Y3HfN4 in Pm-3m
functional: r2SCAN
root-mean-square Fermi velocity: 9.21 10⁵ m/s
plasma frequency along a: 4.69 eV
plasma frequency along b: 4.69 eV
plasma frequency along c: 4.69 eV

D019 WIr3
functional: r2SCAN
root-mean-square Fermi velocity: 5.10 10⁵ m/s
plasma frequency along a: 4.84 eV
plasma frequency along b: 4.84 eV
plasma frequency along c: 5.26 eV

RuPt8 in I4/mmm
functional: r2SCAN
root-mean-square Fermi velocity: 4.81 10⁵ m/s
plasma frequency along a: 5.90 eV
plasma frequency along b: 5.90 eV
plasma frequency along c: 6.21 eV

Sc4Ni2C5 in Pmm2
functional: r2SCAN
root-mean-square Fermi velocity: 4.10 10⁵ m/s
plasma frequency along a: 4.42 eV
plasma frequency along b: 0.99 eV
plasma frequency along c: 1.75 eV

Li3Sc2 in I4/mmm
functional: r2SCAN
root-mean-square Fermi velocity: 2.54 10⁵ m/s
plasma frequency along a: 2.87 eV
plasma frequency along b: 2.87 eV
plasma frequency along c: 2.39 eV

BaTaS3 in P63/mmc
functional: r2SCAN
root-mean-square Fermi velocity: 4.88 10⁵ m/s
plasma frequency along a: 1.40 eV
plasma frequency along b: 1.40 eV
plasma frequency along c: 3.81 eV

Zr3Se4 in Cmmm
functional: r2SCAN
root-mean-square Fermi velocity: 5.32 10⁵ m/s
plasma frequency along a: 3.93 eV
plasma frequency along b: 3.77 eV
plasma frequency along c: 5.20 eV

hexagonal nickel nitride
functional: r2SCAN
root-mean-square Fermi velocity: 2.49 10⁵ m/s
plasma frequency along a: 2.56 eV
plasma frequency along b: 2.56 eV
plasma frequency along c: 3.81 eV

V3C in C2221
functional: r2SCAN
root-mean-square Fermi velocity: 2.86 10⁵ m/s
plasma frequency along a: 2.40 eV
plasma frequency along b: 2.52 eV
plasma frequency along c: 3.29 eV

NaIr4Sb12 in Im-3
functional: r2SCAN
root-mean-square Fermi velocity: 3.10 10⁵ m/s
plasma frequency along a: 1.80 eV
plasma frequency along b: 1.80 eV
plasma frequency along c: 1.80 eV

Sr3Zn4Al2 in C2/m
functional: r2SCAN
root-mean-square Fermi velocity: 4.48 10⁵ m/s
plasma frequency along a: 2.67 eV
plasma frequency along b: 4.14 eV
plasma frequency along c: 2.98 eV

C49 zirconium disilicide
functional: r2SCAN
root-mean-square Fermi velocity: 6.57 10⁵ m/s
plasma frequency along a: 3.97 eV
plasma frequency along b: 2.66 eV
plasma frequency along c: 4.36 eV

AuCu3-type YIn3
functional: r2SCAN
root-mean-square Fermi velocity: 9.04 10⁵ m/s
plasma frequency along a: 6.51 eV
plasma frequency along b: 6.51 eV
plasma frequency along c: 6.51 eV

L10 platinum manganese
functional: r2SCAN
root-mean-square Fermi velocity: 6.81 10⁵ m/s
plasma frequency along a: 2.64 eV
plasma frequency along b: 2.64 eV
plasma frequency along c: 2.60 eV

Zr3Zn3N in Fd-3m
functional: r2SCAN
root-mean-square Fermi velocity: 2.10 10⁵ m/s
plasma frequency along a: 1.92 eV
plasma frequency along b: 1.92 eV
plasma frequency along c: 1.92 eV

GaAl2C in P63/mmc
functional: r2SCAN
root-mean-square Fermi velocity: 10.47 10⁵ m/s
plasma frequency along a: 6.50 eV
plasma frequency along b: 6.50 eV
plasma frequency along c: 3.29 eV

Zr4Re2N in Fd-3m
functional: r2SCAN
root-mean-square Fermi velocity: 2.27 10⁵ m/s
plasma frequency along a: 2.25 eV
plasma frequency along b: 2.25 eV
plasma frequency along c: 2.25 eV

Ni3InGa2 in P6/mmm
functional: r2SCAN
root-mean-square Fermi velocity: 6.11 10⁵ m/s
plasma frequency along a: 3.24 eV
plasma frequency along b: 3.24 eV
plasma frequency along c: 8.21 eV

Mg3Au2 in I4/mmm
functional: r2SCAN
root-mean-square Fermi velocity: 12.43 10⁵ m/s
plasma frequency along a: 7.82 eV
plasma frequency along b: 7.82 eV
plasma frequency along c: 7.44 eV

Ti4Cd3 in I4/mmm
functional: r2SCAN
root-mean-square Fermi velocity: 4.00 10⁵ m/s
plasma frequency along a: 3.81 eV
plasma frequency along b: 3.81 eV
plasma frequency along c: 3.32 eV

ZrPdGe in Pnma
functional: r2SCAN
root-mean-square Fermi velocity: 3.25 10⁵ m/s
plasma frequency along a: 0.86 eV
plasma frequency along b: 1.11 eV
plasma frequency along c: 0.83 eV

MgPt2Zn4 in P42/mnm
functional: r2SCAN
root-mean-square Fermi velocity: 8.35 10⁵ m/s
plasma frequency along a: 5.88 eV
plasma frequency along b: 5.88 eV
plasma frequency along c: 7.71 eV

Sc2Ag3 in I4/mmm
functional: r2SCAN
root-mean-square Fermi velocity: 4.58 10⁵ m/s
plasma frequency along a: 4.30 eV
plasma frequency along b: 4.30 eV
plasma frequency along c: 4.09 eV

NiAs-type scandium monotelluride
functional: r2SCAN
root-mean-square Fermi velocity: 3.72 10⁵ m/s
plasma frequency along a: 2.66 eV
plasma frequency along b: 2.66 eV
plasma frequency along c: 3.80 eV

LiNi2Si in Fm-3m
functional: r2SCAN
root-mean-square Fermi velocity: 5.95 10⁵ m/s
plasma frequency along a: 6.96 eV
plasma frequency along b: 6.96 eV
plasma frequency along c: 6.96 eV

Mg2RuSn in F-43m
functional: r2SCAN
root-mean-square Fermi velocity: 5.74 10⁵ m/s

Mg2InN in P63/mmc
functional: r2SCAN
root-mean-square Fermi velocity: 7.75 10⁵ m/s
plasma frequency along a: 5.80 eV
plasma frequency along b: 5.80 eV
plasma frequency along c: 2.03 eV

NbTe3 in P21/m
functional: r2SCAN
root-mean-square Fermi velocity: 6.82 10⁵ m/s
mean plasma frequency within the layers in r2SCAN: 4.72 eV

YAgSb2 in P4/nmm
functional: r2SCAN
root-mean-square Fermi velocity: 8.21 10⁵ m/s
plasma frequency along a: 5.33 eV
plasma frequency along b: 5.33 eV
plasma frequency along c: 1.93 eV

SrPtZn3Ge in P-6m2
functional: r2SCAN
root-mean-square Fermi velocity: 6.27 10⁵ m/s
plasma frequency along a: 3.94 eV
plasma frequency along b: 3.94 eV
plasma frequency along c: 5.81 eV

IrCu3 in R-3m
functional: r2SCAN
root-mean-square Fermi velocity: 6.45 10⁵ m/s
plasma frequency along a: 7.05 eV
plasma frequency along b: 7.05 eV
plasma frequency along c: 5.64 eV

Y2Rh3In in P-3m1
functional: r2SCAN
root-mean-square Fermi velocity: 4.38 10⁵ m/s
plasma frequency along a: 2.98 eV
plasma frequency along b: 2.98 eV
plasma frequency along c: 2.86 eV